formula & case & functional & remark & result \\
\hline
vitreous Y$_2$Si$_2$O$_7$ & reaction Si-O + H2O → Si-OH + H-O of one molecule with one Si-O bond, at a 1.64 Å scissile bond chosen as representative, where the attacked silicon has 4 O ligands and the leaving oxygen binds 1 Si and 2 Y at 97° and 124° to the bond & PBE0-D3(BJ) on r2SCAN+rVV10 geometries & barely checked against measurements; a learned potential made the glass; other bonds change too; probably about 0.2 eV too low, to judge by coupled cluster on molecules; the search is unsure in glasses with a metal; the highest of 2 saddles; a higher saddle may lie on the way & reaction barrier measured from the free molecule and the empty glass 1.59 eV \\
amorphous Al$_2$O$_3$ film surface with an areal OH density of 7.2/nm² & reaction O-H* + MoOCl4 → O-MoOCl3* + HCl, 1.11 nm² surface unit cell & rev-vdW-DF2//r2SCAN+rVV10 & r2SCAN+rVV10 missed its lab check on barriers; one patch of a glass that a learned potential made; other bonds change too; the slab has a lower form & apparent activation energy relative to the separated reactants -0.99 eV \\